{"formula": "RuCo4Ni3 intermetallic", "sg": "Pmm2, #25", "case": "(110) surface, 4.1 Å thick film", "xc": "r2SCAN meta-GGA", "remark": "doubtful", "surface energy [J/m²]": 2.14}
{"formula": "Ag3Cu intermetallic", "sg": "R-3m, #166", "case": "(11-20) surface, 4.2 Å thick film", "xc": "EAM (force field)", "surface energy [J/m²]": 1.08}
{"formula": "Tl2HSBr(100)", "sg": "P21/m, #11", "case": "12.0 Å thick film", "xc": "r2SCAN+rVV10+SOC", "remark": "doubtful: it includes the strain energy of another functional's geometry", "surface energy [J/m²]": 0.22}
{"formula": "TiTaMo3 intermetallic", "sg": "Fmm2, #42", "case": "(010) surface, 9.1 Å thick film", "xc": "BEEF-vdW", "remark": "doubtful: it includes the strain energy of another functional's geometry", "surface energy [J/m²]": 2.54}
{"formula": "Ta4AuSiC2(11-20)", "sg": "P-6m2, #187", "case": "6.3 Å thick film", "xc": "SOGGA", "remark": "doubtful: it includes the strain energy of another functional's geometry", "surface energy [J/m²]": 2.91}
{"formula": "yttrium rhodium aluminum germanide YRhAl4Ge2", "sg": "R-3m, #166", "case": "(11-20) surface, 10.2 Å thick film", "xc": "HSE06 hybrid DFT", "remark": "doubtful: it includes the strain energy of another functional's geometry", "surface energy [J/m²]": 1.35}
{"formula": "Ta3IrRh2 intermetallic", "sg": "P4/mmm, #123", "case": "(101) surface, 5.5 Å thick film", "xc": "HSE06 hybrid DFT", "remark": "doubtful: it includes the strain energy of another functional's geometry", "surface energy [J/m²]": 2.90}
{"formula": "scandium arsenide Sc3As2", "sg": "Pnma, #62", "case": "(010) surface, 5.8 Å thick film", "xc": "MACE-MPA-0 (machine-learned potential)", "surface energy [J/m²]": 1.33}
{"formula": "Nb5W2 intermetallic", "sg": "I4/mmm, #139", "case": "(100) surface, 6.4 Å thick film", "xc": "DFT (PBEsol)", "surface energy [J/m²]": 3.25}
{"formula": "CsHO(100)", "sg": "Pnma, #62", "case": "6.6 Å thick film", "xc": "DFT-LDA", "remark": "doubtful: it includes the strain energy of another functional's geometry", "surface energy [J/m²]": 0.24}
{"formula": "vanadium oxide V2O3", "sg": "C2/m, #12", "case": "(100) surface, 19.9 Å thick film", "xc": "BLYP", "remark": "doubtful: it includes the strain energy of another functional's geometry", "surface energy [J/m²]": 1.10}
{"formula": "Ag4Al intermetallic", "sg": "I4/m, #87", "case": "(110) surface, 4.5 Å thick film", "xc": "HSE06 hybrid DFT", "remark": "doubtful: it includes the strain energy of another functional's geometry", "surface energy [J/m²]": 1.02}
{"formula": "MgYPt4Al2", "sg": "R-3m", "case": "(11-20) surface, 8.6 Å film", "xc": "PET-OMat-S (machine-learned potential)", "surface energy [J/m²]": 1.27}
{"formula": "TaIr3 intermetallic", "sg": "R-3m, #166", "case": "(0001) surface, 17.8 Å thick film", "xc": "r2SCAN+SOC", "remark": "doubtful: it includes the strain energy of another functional's geometry", "surface energy [J/m²]": 2.83}
{"formula": "molybdenum carbide Mo2C", "sg": "R-3m, #166", "case": "(11-20) surface, 10.4 Å thick film", "xc": "HSE06 hybrid DFT", "remark": "doubtful: it includes the strain energy of another functional's geometry", "surface energy [J/m²]": 3.53}
{"formula": "PtAg3", "sg": "I4/mmm", "case": "(100) surface, 6.1 Å film", "xc": "WC", "remark": "doubtful: it includes the strain energy of another functional's geometry", "surface energy [J/m²]": 1.48}